Te_Si–O_i in Si (defect charge +2, near-Cs geometry, strictly C1) was studied in r2SCAN, where its mean distance from O to 2 Si neighbours (for the defect's O, 64-site cell, one k-point) equals 1.614 Å and its net spin moment equals 0 μB.